At the DFT-HSE06 level, cadmium incorporated on the indium sublattice in InGa3 (P4mm) (1 in every 8 substituted) shows a substitution energy of 0.05 eV.
According to DFT-r2SCAN, Zr substituting for Ti (site 1 of 2) in BaSr2Ti3O9 (P-3m1) (1 in 6) has a substitution energy of -0.56 eV.
At the r²SCAN+rVV10 level, nickel incorporated on the tantalum sublattice in Ba2BiTaO6 (R-3) (1 in every 4 substituted) shows a substitution energy of 8.73 eV.
According to r²SCAN+SOC, calcium incorporated on the potassium sublattice in KNa4I5 (Immm) (1 in every 5 substituted) (remark: doubtful: it includes the strain energy of another functional's geometry) has a substitution energy of 1.66 eV.
At the r²SCAN-L level, lead incorporated on the indium sublattice in La2Pt2In (P4/mbm) (1 in every 6 substituted) (remark: doubtful: it includes the strain energy of another functional's geometry) shows a substitution energy of 0.06 eV.
According to AM05, copper incorporated on the magnesium sublattice (next to 2 S and 2 Te) in Mg3Zn3S2Te4 (P1) (1 in every 9 substituted) (remark: doubtful: it includes the strain energy of another functional's geometry) has a substitution energy of 2.70 eV.
According to HSE06+D3(BJ), nitrogen incorporated on the sulfur sublattice (site 2 of 7) in Hf2Nb2S7Te (Cm) (1 in every 14 substituted) (remark: doubtful: it includes the strain energy of another functional's geometry) has a substitution energy of 0.89 eV.
At the DFT-PBEsol level, iron incorporated on the nickel sublattice in VRuNiGa (I-4m2) (1 in every 8 substituted) shows a substitution energy of 0.18 eV.
According to DFT-r2SCAN, zinc incorporated on the lithium sublattice in LiPbBr3 (P21/m) (1 in every 6 substituted) has a substitution energy of 3.51 eV.
At the r²SCAN-L level, tungsten incorporated on the titanium sublattice in LN-type ZnTiO3 (1 in every 8 substituted) (remark: doubtful: it includes the strain energy of another functional's geometry) shows a substitution energy of 4.54 eV.
According to SevenNet-0 (machine-learned potential), Se substituting for O (next to 2 Cu) in Sr2CuO3 (Immm) (1 in 15) has a substitution energy of 3.47 eV.
According to DFT (LDA), zinc incorporated on the aluminum sublattice (site 1 of 2) in Sc4Al3N7 (C2/m) (1 in every 9 substituted) (remark: doubtful: it includes the strain energy of another functional's geometry) has a substitution energy of 3.93 eV.
According to PET-OMAD-S (machine-learned potential), zinc incorporated on the gallium sublattice (site 1 of 3) in La4Ga3Sn (Pmm2) (1 in every 12 substituted) has a substitution energy of 0.67 eV.
According to DFT-HSE06, indium incorporated on the vanadium sublattice in corundum-type V2O3 (R-3c) (1 in every 16 substituted) (remark: doubtful: it includes the strain energy of another functional's geometry) has a substitution energy of 3.44 eV.
According to MACE-MPA-0 (machine-learned potential), silver incorporated on the zinc sublattice in ZnReF6 (R-3) (1 in every 4 substituted) has a substitution energy of 2.24 eV.
At the mBEEF level, copper incorporated on the nickel sublattice in IrNi (R-3m) (1 in every 16 substituted) (remark: doubtful: it includes the strain energy of another functional's geometry) shows a substitution energy of 0.27 eV.
At the DFT-HSE06 level, zinc incorporated on the magnesium sublattice (site 1 of 2) in Mg3Pt12Au (P4/mmm) (1 in every 6 substituted) shows a substitution energy of 0.98 eV.
According to optB86b-vdW, iridium incorporated on the silicon sublattice in thortveitite (Sc2Si2O7) (1 in every 8 substituted) (remark: doubtful: it includes the strain energy of another functional's geometry) has a substitution energy of 8.82 eV.
According to MACE-MPA-0 (machine-learned potential), selenium incorporated on the nitrogen sublattice in Ba3NF3 (P21/m) (1 in every 4 substituted) has a substitution energy of -2.09 eV.
At the r²SCAN+rVV10+SOC level, Br substituting for Te in Cd4S3Te (Cm) (1 in 4) (remark: doubtful: it includes the strain energy of another functional's geometry) shows a substitution energy of 0.05 eV.
According to DFT (LDA), carbon incorporated on the silicon sublattice in NiSi (Pmmn) (1 in every 16 substituted) (remark: doubtful: it includes the strain energy of another functional's geometry) has a substitution energy of 3.75 eV.
At the DFT-HSE06 level, Bi substituting for Te in Ge2SeTe (R3m) (1 in 7) (remark: doubtful: it includes the strain energy of another functional's geometry) shows a substitution energy of 1.20 eV.
According to DFT-HSE06, hafnium incorporated on the titanium sublattice (3-fold site) in Ti3C2Si MAX phase (1 in every 24 substituted) (remark: doubtful: it includes the strain energy of another functional's geometry) has a substitution energy of 0.38 eV.
According to PET-OMat-S (machine-learned potential), sodium incorporated on the copper sublattice in delafossite CuInO2 (1 in every 13 substituted) has a substitution energy of -1.40 eV.